Simulation summary

According to MACE-MPA-0+D3(BJ) (machine-learned potential), the YSc<sub>2</sub>In<sub>3</sub>N<sub>6</sub> (100) surface (space group C2/m) (14.7 Å thick film) has an E<sub>surf</sub> of 2.42 J m⁻².
At the RPBE level, the CuTe<sub>2</sub>I (100) surface (space group P2<sub>1</sub>/c) (7.9 Å thick film) (remark: doubtful: it includes the strain energy of another functional's geometry) shows an E<sub>surf</sub> of 0.43 J m⁻².
At the MACE-MPA-0 (machine-learned potential) level, the (11-20) surface of HgGaAlO4 (space group R3m) (7.8 Å film) shows an E<sub>surf</sub> of 0.09 J m⁻².
At the MACE-MPA-0 (machine-learned potential) level, the TiTaCo<sub>2</sub>Si<sub>2</sub> (100) surface (space group Pmn2<sub>1</sub>) (3.6 Å thick film) shows an E<sub>surf</sub> of 2.44 J m⁻².
At the PBE+D3(BJ) level, a neutral cadmium monovacancy (next to 3 Se and 1 Te) in Cd₃SSeTe (space group P3m1) (pure-element reservoirs, 24-atom supercell) (remark: doubtful: it includes the strain energy of another functional's geometry) shows an E<sub>form</sub> of 2.87 eV.
At the r2SCAN meta-GGA level, TiNiGe<sub>2</sub> (space group Pmn2<sub>1</sub>) shows a unit-cell edge length a of 3.859 Å, a lattice constant b of 5.920 Å, a length of lattice vector c of 5.159 Å, a mass density of 7.094 g cm⁻³, an average distance from each atom to its closest neighbor of 2.439 Å and a minimum atomic pair distance r<sub>min</sub> of 2.396 Å.
According to r2SCAN meta-GGA, a neutral vacancy on the Fe sublattice in Fe<sub>2</sub>PtNi (space group Cmmm) (32 atoms/cell) has an average DOS within approximately ±0.4 eV of the Fermi level of 0.656 states/eV per atom, a spin polarization ratio near the Fermi energy of -58.26 %, a net spin magnetic moment per cell of 53.85 μ_B and a highest spin magnetic moment among all atomic sites of 3.225 μ_B.
According to rSCAN, a neutral vacancy on the As sublattice (site 4 of 4) in ordered Ga<sub>0.75</sub>Al<sub>0.25</sub>As (space group P3m1) (32-atom cell, μ<sub>i</sub> = μ<sub>i</sub>(pure element)) (remark: doubtful: it includes the strain energy of another functional's geometry) has an E<sub>form</sub> of 3.50 eV.
According to DFT (PBE), NiAgIn<sub>3</sub> (space group P3m1) has a unit-cell edge length a of 4.647 Å, a length of lattice vector c of 5.545 Å, a mass density of 8.181 g cm⁻³, an average distance from each atom to its closest neighbor of 2.743 Å and a minimum atomic pair distance r<sub>min</sub> of 2.715 Å.
According to DFT (PBEsol), the (11-20) surface of LiCuClBr (space group P3m1) (11.6 Å film) has an E<sub>surf</sub> of 0.04 J m⁻².
At the PET-OMat-S+D3(BJ) (machine-learned potential) level, Al2GaAs3 (space group Cc) shows a bulk modulus B of 71 GPa.
According to r2SCAN meta-GGA, Al<sub>5</sub>BO (space group C2) has an average distance between each B atom and its closest neighbour of 2.126 Å and an average distance between each Al atom and its closest neighbour of 1.968 Å.